Computed values

Crystal & System & Functional & Remark & Switching barrier E$_b$ [meV per 4-atom cell] \\
\hline
SnS-type single-layer SnSiSeTe (top sublayer Si + Se, bottom sublayer Sn + Te) & homogeneous polarization reversal with the lattice held fixed & r²SCAN+rVV10 & not checked against measurements; the gap closes away from the polar form, so it's sensitive to the k-mesh & 706.39 \\
SnS-type monolayer of Ge$_2$SSe (Ge and S above, Ge and Se below) & homogeneous polarization reversal with the lattice held fixed & r²SCAN+rVV10 & not checked against measurements; the gap closes away from the polar form, so it's sensitive to the k-mesh & 594.57 \\
Janus monolayer PbGeTe$_2$ of SnS type with Ge–Te in the top sublayer and Pb–Te in the bottom sublayer & homogeneous polarization reversal with the lattice held fixed & r2SCAN & not checked against measurements & 123.04 \\